compound, case, method, Bader charge of Ta (ground state) [e], "Bader charge of Ta (with the core hole, counting its charge) [e]"
bare Ta(110), "surface Ta atom (bonded to 10 Ta, and to 2 C and Mo of the adsorbate; level with the adsorbate-free surface's top heavy atom; one of 2 alike) beside intact adsorbed Mo(CO)6, coverage 0.81 per nm²", r2SCAN on r2SCAN+rVV10 geometries, 0.76, -0.01